| crystal | space group | case | lab value | functional | remark | result |
|---|---|---|---|---|---|---|
| ordered Hf0.5Ti0.5IrCoZn | P-4m2, no. 115 | neutral Co vacancy (VCo), 32 atoms per supercell | - | r2SCAN+rVV10 | - | average DOS within approximately ±0.4 eV of the Fermi level 0.374 states/eV per atom |
| yttrium tantalum nitride Y4TaN5 | I4, no. 79 | O atom occupying a N lattice site (ON) (6-fold site), on 1 of 20 sublattice sites | - | HSE06 | - | average DOS within approximately ±0.4 eV of the Fermi level 0.189 states/eV per atom |
| uranium lead oxide UPbO4 | Pbcm, no. 57 | S atom occupying an O lattice site (SO) (2-fold site), with 6.25% sulfur | - | HSE06 | - | a-axis lattice constant 5.759 Å; b 8.286 Å; c-axis length 8.228 Å; avg. dopant–NN distance (2 neighbors) 2.682 Å; relative variation of the volume per atom 6.685 % |
| Au5Ag | P4/mmm | Cu substituting for Ag, 1 in 4 | - | PBEsol | - | energy of substitution 0.21 eV |
| Mg3IrZn8 | P3m1 | neutral Zn-on-Mg antisite (next to 3 Ir, 1 Mg and 12 Zn), 36-atom cell | - | r2SCAN | - | avg. 1NN radial relaxation around the defect (+ outward, − inward) -0.014 Å; largest atomic shift in the host crystal 0.039 Å |
| hexagonal zinc metatitanate | - | - | band gap 3.1 eV | TPSSh | - | calculated maximum gap around the Fermi energy 4.130 eV; calculated ε(lowest unoccupied) − ε(highest occupied) 4.130 eV |
| intermetallic Ti2Pt2Pd | P4/mbm, no. 127 | - | - | r2SCAN | - | calculated band gap Eg 0.00 eV |
| intermetallic V2Ru | Cmcm, no. 63 | - | - | MACE-MPA-0 (machine-learned potential) | - | mean atomic volume 13.5 Å³/atom |
| barium strontium tungsten oxide Ba2SrWO6 | C2/m, no. 12 | P atom occupying an O lattice site (PO) (5-fold site), on 1 of 24 sublattice sites | - | PBEsol | - | net magnetic moment of the simulation cell (spin only) 1 μ_B; largest single-site spin moment (m_max) 0.453 μ_B |
| Pb4CdSeSTe3 | Cm, no. 8 | - | - | r2SCAN | - | electron effective mass 0.18 m_e |
| CdHg3ZnTe5 | R3m | Se substituting for Te (site 4 of 5), 1 in 20 | - | HSE06 | - | calculated maximum gap around the Fermi energy 0.358 eV; calculated ε(lowest unoccupied) − ε(highest occupied) 0.358 eV |
| Ag2S (silver(I) sulfide) | P212121, no. 19 | (001) facet, 10.6-Å-thick slab | bulk Ag2S (P21/c): band gap 1.1 eV | HSE06 | - | calculated band gap Eg 0.87 eV |
| rhodium zinc antimonide Rh3Zn2Sb | P-3m1, no. 164 | (11-20) facet, 8.7-Å-thick slab | - | PBEsol | - | average DOS within approximately ±0.2 eV of the Fermi level 0.484 states/eV per atom |
| zirconium tin sulfide Zr5Sn3S | P63/mcm, no. 193 | neutral Zr vacancy (VZr) (8-fold site), 36 atoms per supercell | - | r2SCAN | - | average DOS within approximately ±0.4 eV of the Fermi level 0.548 states/eV per atom |
| lithium iridium bismuth oxide LiIrBi2O6 | R3, no. 146 | neutral O vacancy (VO) (next to 1 Ir), 30 atoms per supercell | - | r2SCAN-L | - | average DOS within approximately ±0.4 eV of the Fermi level 0.447 states/eV per atom |
| intermetallic MgY3Ir2 | P4/mmm, no. 123 | - | - | PET-MAD-S 1.6 (machine-learned potential) | - | frequency of the lowest Γ-point optical mode (negative values denote imaginary frequencies) 59.74 1/cm |
| titanium copper silicide Ti3Cu4Si2 | P-62m, no. 189 | (10-10) facet, 15.7-Å-thick slab | - | PBEsol | - | average DOS within approximately ±0.2 eV of the Fermi level 0.592 states/eV per atom |
| Nb4AlGeC2 | P-6m2, no. 187 | neutral Nb-on-Ge antisite defect (NbGe), 32 atoms per supercell | - | BEEF-vdW | - | average DOS within approximately ±0.4 eV of the Fermi level 0.429 states/eV per atom |
| La5FeAg2 | Pbam | (010) surface, 12.2 Å film | - | HSE06 | doubtful: it includes the strain energy of another functional's geometry | surface formation energy 0.60 J/m2 |
| intermetallic CaScPt2Al(100) slab | I-4m2, no. 119 | 10.4-Å-thick slab | - | r2SCAN+SOC | - | calculated band gap Eg 0.00 eV |
| Ta (elemental tantalum) | Im-3m, no. 229 | - | - | HSEsol | - | average DOS within approximately ±0.4 eV of the Fermi level 1.082 states/eV per atom |
| cubic BaZrO3 | Pm-3m | As substituting for O, 1 in 24 | - | PBEsol | - | net magnetic moment of the simulation cell (spin only) 1 μ_B; largest single-site spin moment (m_max) 0.388 μ_B |
| strontium ruthenium hydride Sr2RuH6 | Fm-3m, no. 225 | (110) facet, 5.3-Å-thick slab | - | r2SCAN | - | E_vac − E_CBM 1.42 eV |
| Sc2Rh5P2 | P4/mmm | neutral Sc interstitial, 36-atom cell | - | r2SCAN | - | largest atomic shift in the host crystal 1.080 Å |